DFT results

Compound & System & Theory & Remark & Binding-energy shift of the Ge 2p photoemission peak from its position in the defect-free material [eV] \\
\hline
diamond-cubic germanium & complex formed by boron at a substitutional site and sulfur at a substitutional site, at the measured lattice, charge +1, atom: Ge with 1 S at 2.43 Å and 3 Ge at 2.45 to 2.47 Å, 2.4 Å from the defect & PBEsol ΔSCF on r2SCAN geometries & such values missed their lab check; one k-point can split like atoms by about 0.3 eV; less sure, as charge may have moved towards the hole & 0.67 \\